Q: What does r²SCAN give for the (10-14) BaSr3In5Ga3Ge15 surface (R3, No. 146) (remark: perhaps lowered by a distortion)?
A: The surface energy per unit area is 0.72 J/m2.

Task: estimate the phonons alone in r2SCAN, at 300 K result for Zr3O (R-3c, No. 167).
Answer: electron λ_mfp (300 K, r2SCAN, any SOC correction applied) 6.2 nm and phonon-limited electrical resistivity at room temperature (r2SCAN, including any spin-orbit correction) 57.49 μΩ·cm

Task: estimate the r2SCAN+rVV10 result for K3TaSeS3 (R3c, No. 161).
Answer: net spin moment 0.00 Bohr magnetons per atom

Q: What does r²SCAN give for AgO (Pm-3n)?
A: The E_form is -0.12 eV atom⁻¹.
Measurements on Ag2O2 (P21/c) find a formation enthalpy of -5.8 kcal/mol, or -0.0629 eV/atom (298 K).

Q: What does Boltzmann equation in PET-MAD, on a structure that the potential relaxed and DFT didn't give for CdAs2 (Pna2_1, No. 33) (temperature: 300)?
A: The directionally averaged lattice contribution to the thermal conductivity at room temperature (MLFF + BTE) is 3.82 W/(m K), the lattice thermal conductivity (LTC) along the highest-LTC direction, MLFF-based BTE, 300 K is 4.07 W/(m K), the lowest directional lattice thermal conductivity at room temperature from the Boltzmann transport equation with a machine-learning interatomic potential is 3.58 W/(m K), the ratio of κL along the most conductive direction to that along the least conductive at room temperature (Boltzmann transport, ML interatomic potential) is 1.14, the orientation-averaged phonon thermal conductivity at room temperature excluding phonon-isotope scattering (BTE with MLIP force constants) is 3.85 W/(m K) and the MLIP-BTE average phonon linewidth normalized by frequency at room temperature is 1.87 %.

Task: estimate the r2SCAN+D4 result for 3R-WS2.
Answer: bulk modulus B0 57 GPa
Measurements on WS2 (P63/mmc) find a bulk modulus of 61 GPa.

Task: estimate the r2SCANh result for K7NaNb8O16F16 (P1, No. 1).
Answer: calculated band gap with SOC 4.32 eV and energy relative to competing phases 1 meV per atom

Task: estimate the r²SCAN result for the (10-10) surface of SrZn4Ge (P-6m2).
Answer: surface energy per unit area 0.73 J/m2

Q: What does r²SCAN give for AgBe3AlTe5 (P1, No. 1)?
A: The ion-clamped dielectric constant (r²SCAN) is 7.40.

Task: estimate the r2SCAN, from the Fermi surface result for Mg2PdSb (F-43m, No. 216).
Answer: mean intraband plasma frequency 5.54 eV

Task: estimate the r²SCAN result for LiCaPbInSe4 (Imma, No. 74).
Answer: net spin moment 0.00 Bohr magnetons per atom

Task: estimate the r2SCAN+rVV10 result for Cu6HfTaTe7I (R3m, No. 160).
Answer: volume 25.7 Å³/atom

Q: What does r²SCAN give for the (11-20) surface of Ir3Si2 (R-3c)?
A: The surface energy per unit area is 1.88 J/m2.

Q: What does r2SCAN+rVV10 give for PtSnS4 (P-3m1)?
A: The calculated density is 5.84 g cm⁻³, the energy relative to competing phases is 33 meV per atom and the cohesive energy is 4.12 eV atom⁻¹.

Task: estimate the r2SCANh result for CsSnBi (C222_1, No. 20).
Answer: calculated VBM–CBM gap 1.84 eV

Q: What does HSE06 with spin-orbit coupling where it matters, at 300 K give for GaAlGe2Si4Te2 (R-3m, No. 166)?
A: The conduction-band DOS effective mass from HSE06 is 1.82 mₑ.

Task: estimate the anisotropic Eliashberg theory in r2SCAN result for Tc3N (P-3m1, No. 164) (spin-orbit: if heavy).
Answer: superconducting transition temperature from anisotropic Eliashberg theory in r2SCAN, including any correction for spin-orbit coupling 7.3 K

Q: What does HSE06 give for Lu6IrO12 (R-3)?
A: The calculated smallest direct gap is 2.00 eV.

Q: What does r²SCAN give for Gd9Ti6TaO28 (P1, No. 1)?
A: The G is 78 GPa and the E is 198 GPa.

Q: What does r²SCAN give for Cu9Cd3SnSb3S13 (R3) (temperature: 300)?
A: The κL along the highest-κ direction at room temperature (r2SCAN, BTE) is 0.71 W/(m K), the r2SCAN-BTE orientationally averaged lattice thermal conductivity at room temperature in the isotopically pure limit is 0.65 W/(m K), the Γ_4ph/Γ_total of heat-carrying phonons at room temperature (r2SCAN, BTE) is 18.0 %, the mean free path above which phonons carry half of the heat at room temperature (Boltzmann transport, r²SCAN) is 30.8 nm, the κL along a at room temperature (BTE, r2SCAN) is 0.62 W/(m K) and the lattice thermal cond. κ_latt ∥ b (T = 300 K, r2SCAN, Boltzmann eq.) is 0.62 W/(m K).

Q: What does r²SCAN give for the (0001) Mg2Au surface (P6_222, No. 180)?
A: The work function φ is 4.01 eV.

Task: estimate the HSE06 result for TlF3 (R-3c, No. 167).
Answer: calculated VBM–CBM gap 3.52 eV

Task: estimate the perturbation theory (r2SCAN) result for Si2C (P42/ncm) (temperature: 900, bands: hse06, carriers: holes, doping: 19).
Answer: high-frequency dielectric constant ε∞ used in the AMSET calculation 9.2

Q: What does r²SCAN give for Ta2W2B (Cmcm, No. 63)?
A: The calculated density is 17.06 g cm⁻³, the cohesive energy is 8.02 eV atom⁻¹ and the density of states at the Fermi energy is 0.326 per eV per atom.

Q: What does r²SCAN give for the (11-1) KV4O10F surface (Cm, No. 8)?
A: The surface energy per unit area is 0.27 J/m2.

Q: What does r²SCAN give for Ba2TiO4 (Fmm2, No. 42)?
A: The static dielectric constant κ is 44.4.

Q: What does r²SCAN give for CuIn2PS2 (I-4m2, No. 119)?
A: The E_form is -0.54 eV atom⁻¹.

Q: What does r²SCAN give for Sn2Ta2O9 (P2/m, No. 10)?
A: The net spin moment is 0.00 Bohr magnetons per atom.

Task: estimate the r2SCAN+U result for SrCrF4 (I4/mcm, No. 140).
Answer: calculated density 4.07 g cm⁻³ and energy relative to competing phases -6 meV per atom
Measurements on SrCrF4 (I-4c2) find a density of 4.07 g/cm³ (X-ray density, X-ray diffraction).

Q: What does r2SCAN+rVV10 give for the (001) AlHTe surface (Pbca, No. 61)?
A: The surface energy per unit area is 0.11 J/m2.

Q: What does r2SCAN+rVV10 with the gap of HSE06, with independent particles give for LiTiIrSn (F-43m, No. 216)?
A: The n_max at 1550 nm is 4.10.

Q: What does r²SCAN give for C40 TiSi2 (P6_222, No. 180)?
A: The intermediate principal plasma energy normalized to the largest is 1, the solar absorptance of a flat surface is 46 %, the visible light transmittance of a film 10 nm thick is 29 %, the Q_LSP (−ε′/ε″) at 300 nm is 0.00, the optical reflectance for 300 nm light is 49 % and the 300 nm reflectivity contrast between light polarizations is 9 points.